{"formula": "uncovered (111) face of iridium", "case": "Cl atom (bonded to Al) of intact adsorbed AlMeCl2, θ = 0.98 nm⁻²", "xc": "r2SCAN on r2SCAN+rVV10 geometries", "ground-state Bader charge of Cl [e]": -0.79, "final-state partial charge on Cl from Bader analysis, including the charge of the core hole [e]": -0.03, "core-hole-induced increase in the adsorbate's Bader electron count (overestimates CT)": 0.49}
{"formula": "uncovered (0001) face of ruthenium", "case": "Cl atom (in Cl2Si; bonded to Si, and to Ru of the surface) of reacted Si2Cl6 (split into ClSi (on Ru), 3 × Cl (on Ru) and Cl2Si (on Ru)), θ = 0.99 nm⁻²", "xc": "r2SCAN on r2SCAN+rVV10 geometries", "remark": "other products may be lower", "ground-state Bader charge of Cl [e]": -0.67, "final-state partial charge on Cl from Bader analysis, including the charge of the core hole [e]": -0.08, "core-hole-induced increase in the adsorbate's Bader electron count (overestimates CT)": 0.80}
{"formula": "a-Al2O3 with F coverage of 7.2 nm⁻²", "case": "Cl atom (bonded to Ti, and to Al of the surface; Cl-Ti 2.37 Å, Cl-surface Al 2.51 Å) of intact adsorbed TiCl4, θ = 0.90 nm⁻²", "xc": "r2SCAN on r2SCAN+rVV10 geometries", "remark": "one small patch, and a learned potential made the glass; the surface is metastable, as it has a lower form; partly dissociated, with a bond stretched by over 18%; a bond of the surface opens", "ground-state Bader charge of Cl [e]": -0.67, "final-state partial charge on Cl from Bader analysis, including the charge of the core hole [e]": 0.02, "core-hole-induced increase in the adsorbate's Bader electron count (overestimates CT)": 0.16}
{"formula": "Si(100)-(2×1):Cl with Cl–Si–Si–Cl dimers", "case": "surface Cl atom (bonded to Hf of the adsorbate; 2.7 Å above the adsorbate-free surface's top heavy atom) beside reacted HfBr4 (split into Br3ClHf (with Cl from the slab, with no bond to the surface) and Br (on Si)), θ = 0.85 nm⁻²", "xc": "r2SCAN on r2SCAN+rVV10 geometries", "remark": "other products may be lower", "ground-state Bader charge of Cl [e]": -0.58, "final-state partial charge on Cl from Bader analysis, including the charge of the core hole [e]": 0.10}
{"formula": "β-Si3N4(0001) with 6.0 NH2 and 6.0 NH per nm²", "case": "Cl atom (bonded to Ta; accepting an H bond from N; one of 4 alike) of intact adsorbed TaCl5, coverage 0.67 per nm²", "xc": "r2SCAN on r2SCAN+rVV10 geometries", "remark": "a bond of the surface opens", "ground-state Bader charge of Cl [e]": -0.61, "final-state partial charge on Cl from Bader analysis, including the charge of the core hole [e]": 0.04, "core-hole-induced increase in the adsorbate's Bader electron count (overestimates CT)": 0.17, "range of initial-state Cl 2p3/2 core-level shifts among like atoms (max − min) [eV]": 0.51}
{"formula": "bare Mo(110)", "case": "Cl atom (in Cl2Ti; bonded to Ti, and to 3 Mo of the surface) of the adsorbed product of the step TiCl3* → TiCl2* + Cl* (earlier: TiCl4 dissociates at its bond to Cl), coverage 0.89 per nm²", "xc": "r2SCAN on r2SCAN+rVV10 geometries", "remark": "the product may have lower forms", "ground-state Bader charge of Cl [e]": -0.72, "final-state partial charge on Cl from Bader analysis, including the charge of the core hole [e]": -0.17, "core-hole-induced increase in the adsorbate's Bader electron count (overestimates CT)": 0.62}
{"formula": "monoclinic HfO2(-111) hydroxylated to 2.3 bridged and 2.3 terminal OH groups/nm²", "case": "Cl atom (bonded to Hf of the surface) of reacted HCl (split into Cl (on Hf) and H (on O)), θ = 0.76 nm⁻²", "xc": "r2SCAN on r2SCAN+rVV10 geometries", "remark": "other products may be lower", "ground-state Bader charge of Cl [e]": -0.71, "final-state partial charge on Cl from Bader analysis, including the charge of the core hole [e]": 0.05, "core-hole-induced increase in the adsorbate's Bader electron count (overestimates CT)": 0.24}
{"formula": "clean amorphous InGaZnO4 surface", "case": "Cl atom (bonded to Ga, and to Zn of the surface) of intact adsorbed GaCl3, θ = 0.86 nm⁻²", "xc": "r2SCAN on r2SCAN+rVV10 geometries", "remark": "one small patch, and a learned potential made the glass; partly dissociated, with a bond stretched by over 18%", "ground-state Bader charge of Cl [e]": -0.60, "final-state partial charge on Cl from Bader analysis, including the charge of the core hole [e]": 0.06, "core-hole-induced increase in the adsorbate's Bader electron count (overestimates CT)": 0.26}
{"formula": "amorphous SiO2 with 4.1 Si-CH3 per nm²", "case": "Cl atom (bonded to Si of the surface) of reacted BCl3 (split into CH3BCl2 (with CH3 from the slab, with no bond to the surface) and Cl (on Si)), coverage 0.69 per nm²", "xc": "r2SCAN on r2SCAN+rVV10 geometries", "remark": "one small patch, and a learned potential made the glass; other products may be lower", "ground-state Bader charge of Cl [e]": -0.76, "final-state partial charge on Cl from Bader analysis, including the charge of the core hole [e]": 0.03, "core-hole-induced increase in the adsorbate's Bader electron count (overestimates CT)": 0.20}
{"formula": "pristine (010) facet of Pnma NiSi (smallest lattice constant b)", "case": "Cl atom (bonded to Si) of intact adsorbed SiCl4, θ = 0.89 nm⁻²", "xc": "r2SCAN on r2SCAN+rVV10 geometries", "remark": "the thin slab distorts; the surface is metastable, as it has a lower form; at best metastable, as a reacted form is lower", "ground-state Bader charge of Cl [e]": -0.72}